{"compound": "Sr4IrPd", "space_group": "C2/c", "system": "(001) surface, 6.4 Å film", "method": "DFT (PBEsol)", "average DOS within approximately ±0.2 eV of the Fermi level [states/eV per atom]": 0.798}
{"compound": "Ca₅Ag₄Zn", "system": "film with its surfaces parallel to the (101) planes, approx. thickness: 7 Å, orientation: {510} (parent cubic basis)", "method": "rev-vdW-DF2", "average DOS within approximately ±0.2 eV of the Fermi level [states/eV per atom]": 0.609}
{"compound": "NbW", "space_group": "P4/nmm", "method": "DFT (PBEsol)", "average DOS within approximately ±0.2 eV of the Fermi level [states/eV per atom]": 0.577, "avg. Fermi velocity vF [10⁵ m/s]": 7.485}
{"compound": "Ta₂Ni₃Zn(101̄0) surface", "space_group": "P6₃/mmc", "system": "film thickness 8.4 Å", "method": "HSEsol", "average DOS within approximately ±0.2 eV of the Fermi level [states/eV per atom]": 0.620}